* hydrogenated a-SiC containing 42 atom % H (Si40C44H60 supercell), reaction Si-CH3 + HBr → Si-Br + CH4 of one molecule with one Si-CH3 bond, at one 1.89 Å bond picked as typical, with the attacked Si bonded to 3 C and 1 Si, and the leaving C to 3 H and 1 Si at angles of 107°, 107° and 119° to the bond, at the transition state: r2SCAN+rVV10 (remark: the glass is a bond-switching model; the highest of 2 saddles) atoms-in-molecules (AIM) charge on the Si undergoing attack 1.69 e, AIM charge on the departing carbon atom -0.05 e, net Bader charge on the reacting molecule's Br -0.71 e, transferred-H Bader charge -0.09 e
* a-Si:H with 10 at.% H (H12Si108 model), reaction Si-H + H2S → Si-SH + H2 of one molecule with one Si-H bond, at one 1.5 Å bond picked for a low transition state, with the attacked Si bonded to 1 H and 3 Si, and the leaving H to 1 Si, before the molecule comes: r2SCAN+rVV10 (remark: a learned potential made the glass) atoms-in-molecules (AIM) charge on the Si undergoing attack 0.66 e, AIM charge on the departing hydrogen atom -0.64 e
* HfSiO4 (amorphous), reaction Si-O + H2S → Si-SH + H-O of one molecule with one Si-O bond, one low-TS site: 1.63 Å Si–O bond, target Si with 4 O nearest neighbours, departing O with 1 Si and 1 Hf nearest neighbours at an angle of 121° to the bond, after reaction (product): r2SCAN+rVV10 (remark: a learned potential made the glass; other bonds change too) atoms-in-molecules (AIM) charge on the Si undergoing attack 3.13 e, AIM charge on the departing oxygen atom -1.27 e, net Bader charge on the reacting molecule's S -0.78 e, transferred-H Bader charge 0.66 e
* non-crystalline SiOCN with 11 atom % H (represented by Si40O40N18C10H14), reaction Si-C + HCl → Si-Cl + H-C of one molecule with one Si-C bond, at one 1.98 Å bond picked for a low product, with the attacked Si bonded to 2 O, 1 N and 1 C, and the leaving C to 2 H and 2 Si at angles of 97°, 109° and 140° to the bond, in the product: r2SCAN+rVV10 (remark: the glass is a bond-switching model) atoms-in-molecules (AIM) charge on the Si undergoing attack 3.16 e, AIM charge on the departing carbon atom -0.81 e, net Bader charge on the reacting molecule's Cl -0.76 e, transferred-H Bader charge 0.02 e
* non-crystalline silicon oxycarbide containing 9 atom % C but no H (simulation cell Si42C10O64), reaction Si-O + CH3OH → Si-OCH3 + H-O of one molecule with one Si-O bond, molecular precursor state at one 133° Si–O–Si bridge selected for a low transition state, bond to be broken 1.67 Å, 4 O on the attacked Si, 2 Si on the leaving O: r2SCAN+rVV10 (remark: the glass is a bond-switching model; other bonds change too) atoms-in-molecules (AIM) charge on the Si undergoing attack 3.26 e, AIM charge on the departing oxygen atom -1.62 e, net Bader charge on the reacting molecule's O -1.24 e, transferred-H Bader charge 0.65 e
* amorphous hydrogenated silicon-rich nitride (SiN:H) with 13 atomic percent hydrogen (simulation cell Si52N56H16), reaction Si-Si + H2 → Si-H + H-Si of one molecule with one Si-Si bond, at one 2.26 Å bond picked for a low transition state, with the attacked Si bonded to 3 N and 1 Si, and the leaving Si to 3 N and 1 Si at angles of 96°, 109° and 122° to the bond, at the transition state: r2SCAN+rVV10 (remark: the glass is a bond-switching model; a higher saddle may lie on the way) atoms-in-molecules (AIM) charge on the Si undergoing attack 2.83 e, AIM charge on the departing silicon atom 2.11 e, Bader charge q of the attacking H from the incoming molecule -0.67 e, transferred-H Bader charge 0.15 e
* amorphous porous organosilicate (SiCOH) with a 2:3 molar ratio of methyl groups to silicon (Si27C18O45H54 structural model), reaction Si-O + CH3OH → Si-OCH3 + H-O of one molecule with one Si-O bond, before the molecule arrives, at one 1.61 Å bond selected for its low-energy transition state, attacked Si coordinated to 4 O, leaving O to 2 Si at 148° to that bond: r2SCAN+rVV10 (remark: the glass is a bond-switching model) atoms-in-molecules (AIM) charge on the Si undergoing attack 3.27 e, AIM charge on the departing oxygen atom -1.64 e
* amorphous SiO2 with one OH group per six Si atoms (Si36O75H6 model), reaction Si-O + CH3OH → Si-OCH3 + H-O of one molecule with one Si-O bond, transition structure for scission of a representative 1.61 Å bond in a 156° Si–O–Si bridge, target Si bound to 4 O, departing O to 2 Si: r2SCAN+rVV10 (remark: the glass is a bond-switching model) atoms-in-molecules (AIM) charge on the Si undergoing attack 3.26 e, AIM charge on the departing oxygen atom -1.53 e, net Bader charge on the reacting molecule's O -1.33 e, transferred-H Bader charge 0.64 e